Task: estimate the r²SCAN result for O substituting for N (site 7 of 7) in Ga3AlB3N7 (R3m) (14.3% O).
Answer: total magnetization of the cell 1 μ_B and largest atomic spin magnetic moment 0.122 μ_B

Q: What does HLE16 give for a neutral Ga_Ru center in GaRuF6 (R-3, no. 148) (32 atoms per supercell)?
A: The total magnetization of the cell is 3 μ_B and the largest atomic spin magnetic moment is 0.949 μ_B.